{"formula": "Ca5V3O13", "sg": "P1", "xc": "r2SCAN+rVV10", "magnetization M [Bohr magnetons per atom]": 0.00}
{"formula": "KWO3", "sg": "Pm-3m", "xc": "r2SCAN+U", "magnetization M [Bohr magnetons per atom]": 0.00}
{"formula": "La2BiSb", "sg": "P4/mmm", "xc": "r2SCAN", "magnetization M [Bohr magnetons per atom]": 0.00}
{"formula": "K2TeO4", "sg": "Pnma", "xc": "r2SCAN", "magnetization M [Bohr magnetons per atom]": 0.00}
{"formula": "TlIn7Te8Se4", "sg": "P1", "xc": "r2SCAN", "magnetization M [Bohr magnetons per atom]": 0.00}
{"formula": "Y2Ir12Si7", "sg": "P-6", "xc": "r2SCAN", "magnetization M [Bohr magnetons per atom]": 0.00}
{"formula": "BaPb8V6O24", "sg": "P-3m1", "xc": "r2SCAN", "magnetization M [Bohr magnetons per atom]": 0.00}
{"formula": "Hf9N10", "sg": "P2/m", "xc": "r2SCAN", "magnetization M [Bohr magnetons per atom]": 0.00}
{"formula": "Ti6Pd7Al16", "sg": "I4mm", "xc": "r2SCAN", "remark": "the magnetic order is undecided", "magnetization M [Bohr magnetons per atom]": 0.10}
{"formula": "pyrite-type RhSe2", "xc": "r2SCAN+rVV10", "magnetization M [Bohr magnetons per atom]": 0.00}
{"formula": "NbCoSi", "sg": "F-43m", "xc": "r2SCAN", "magnetization M [Bohr magnetons per atom]": 0.00}
{"formula": "Ni5RuAl3Te", "sg": "P4/nmm", "xc": "r2SCAN", "magnetization M [Bohr magnetons per atom]": 0.00}
{"formula": "Ac2AgPO2", "sg": "R3m", "xc": "r2SCAN", "magnetization M [Bohr magnetons per atom]": 0.00}
{"formula": "NaTa11B4Bi2", "sg": "Pmm2", "xc": "r2SCAN", "magnetization M [Bohr magnetons per atom]": 0.00}
{"formula": "Mg2Ni4Ir9Cu5", "sg": "R3m", "xc": "r2SCAN", "magnetization M [Bohr magnetons per atom]": 0.01}
{"formula": "BaCuSeF", "sg": "P4/nmm", "xc": "r2SCAN", "magnetization M [Bohr magnetons per atom]": 0.00}
{"formula": "In2(NH2)S2F", "sg": "C2/m", "xc": "HSE06+D3", "magnetization M [Bohr magnetons per atom]": 0.00}
{"formula": "SmAgTiO4", "sg": "P-421m", "xc": "r2SCAN", "remark": "4f moments left out", "magnetization M [Bohr magnetons per atom]": 0.00}
{"formula": "Na3CuAgTlAs2", "sg": "P1", "xc": "r2SCAN", "magnetization M [Bohr magnetons per atom]": 0.00}
{"formula": "MgTi4Ni5Pd10", "sg": "P4/m", "xc": "r2SCAN", "remark": "the magnetic order is undecided", "magnetization M [Bohr magnetons per atom]": 0.03}
{"formula": "InZr2AsTe2", "sg": "P-3m1", "xc": "r2SCAN+rVV10", "magnetization M [Bohr magnetons per atom]": 0.00}
{"formula": "FeAl4", "sg": "C2/c", "xc": "r2SCAN", "magnetization M [Bohr magnetons per atom]": 0.20}
{"formula": "Ca3Zn3Te2O12 garnet", "xc": "HSE06", "magnetization M [Bohr magnetons per atom]": 0.00}
{"formula": "Y2FeTiO6", "sg": "P21/c", "xc": "r2SCAN", "magnetization M [Bohr magnetons per atom]": 0.00}